DFT results

crystal & case & method & remark & result \\
\hline
polar orthorhombic (Pca21) ZrO2 with Y on 6.25% of the cation sites and Nb on 6.25% of the cation sites & stress-free, one quasi-random Zr28Y2Nb2O64 cell & LDA & not checked against measurements & lattice parameter a 5.217 angstrom; b 5.023 angstrom; unit-cell dimension along the c axis 5.039 angstrom \\
reaction AlCpI2* → AlCpI* + I* on Al/Co-terminated CoAl(110) & - & harmonic transition-state theory on optB88-vdW//rev-vdW-DF2 & the same calculation in rev-vdW-DF2 missed its lab check on barriers; close to its periodic image, so may depend on the cell's size; the barrier may be far too high, as the path may not begin at the reactant's lowest pose; no saddle was found on the path & log₁₀(k_−1/s⁻¹), reverse step, per site with θ = 1 for each reacting adsorbate, T = 300 °C 8.8; log10 of the reactive sticking probability at 300 °C 0.0 \\